Co2Fe2Ni3 (Cm) by EAM (force field) -> softest optical mode frequency at q = 0 (negative if unstable) 131.7 cm⁻¹